Computed values

Cr on In's site in wurtzite InN in P63mc was studied in HSE06, where its nearest-neighbor Cr-N distance (charge state +2) equals 1.81 Å, its displacement of Cr from the lattice site in charge state +2 equals 0.01 Å, its nearest-neighbor Cr-N distance (charge state +1) equals 1.90 Å and its displacement of Cr from the lattice site in charge state +1 equals 0.01 Å.

Cr on the Ga site in ordered Ga0.125Al0.875N in Cm (alloy with an ordered atomic arrangement) was studied in HSE06, where its nearest-neighbor Cr-N distance (charge state +2) equals 1.79 Å, its displacement of Cr from the lattice site in charge state +2 equals 0.03 Å, its nearest-neighbor Cr-N distance (charge state +1) equals 1.86 Å, its displacement of Cr from the lattice site in charge state +1 equals 0.04 Å, its nearest-neighbor Cr-N distance (charge state 0) equals 1.95 Å and its displacement of Cr from the lattice site in charge state 0 equals 0.06 Å.

Within DD-RSH-CAM, Cr on the Al site in aluminium nitride is found to have a nearest-neighbor Cr-N distance (charge state -2) of 2.14 Å and a displacement of Cr from the lattice site in charge state -2 of 0.09 Å.